formula & space group & method & remark & result \\
\hline
Li2AlBO4 & I-4 & DFT-r2SCAN & - & ρ 2.79 g/cm3; energy relative to competing phases 41 meV atom⁻¹; cohesion energy 5.76 eV atom⁻¹ \\
CaHfPt & P4/nmm & DFT-r2SCAN & - & heat of formation -0.84 eV atom⁻¹ \\
Cs₂In₂Sb₃ & P2₁/c & r2SCAN+rVV10 & - & total magnetic moment per atom 0.00 Bohr magnetons per atom \\
Ga₂La₂Si & Cmcm & r2SCAN+rVV10 & the magnetic order is undecided & maximum atomic magnetic moment μ_max 0.17 Bohr magnetons; magnetization 0.05 T; spin polarization ratio at the Fermi energy (absolute value) 17 %; energy advantage of parallel spin alignment over the best alternative arrangement 1 meV per magnetic atom \\